First-principles data

rev-vdW-DF2 gives Ru(C2H4)Cp(CO)2 adsorbed on Ru(0001) a net atoms-in-molecules (AIM) charge of the adsorbate of -1.03 e, a Δφ on adsorption at 1.59 nm² per adsorbate of -0.46 eV and a highest harmonic vibrational frequency of the adsorbate of 3114 cm⁻¹. harmonic transition-state theory on r2SCAN+rVV10//rev-vdW-DF2 predicts that the surface reaction CH₂CCH_ads → CH₂C_ads + CH_ads at the Al/Sc-terminated (111) surface of Al₃Sc (remark: the same calculation in rev-vdW-DF2 missed its lab check on barriers) has a log₁₀ of the forward rate constant k_f (s⁻¹) at 200 °C of 3.4, a log₁₀ of the forward rate constant k_f (s⁻¹) at 300 °C of 5.2, a log₁₀ of the forward rate constant k_f (s⁻¹) at 400 °C of 6.4 and a common logarithm of the rate constant of the back reaction in s⁻¹ per site, at 300 °C and unit coverages of 5.8. r2SCAN+rVV10 predicts that an individual platinum atom on otherwise adsorbate-free silicon (100) with rows of buckled dimers forming a p(2×2) structure (including reactive configurations with the surface) (remark: this method missed its lab check; an atom lies within the surface; it reacts with the surface, and a lower structure may well be missing) has an energy required to remove the adatom from the surface to vacuum as a free atom of 5.67 eV. r2SCAN-D4//ωB97X-D3(BJ) gives gaseous MoMe2 (name: dimethylmolybdenum) (remark: not checked against measurements) a first vertical ionization energy of 7.61 eV, an adiabatic IP of 7.53 eV and a vertical EA of 0.26 eV.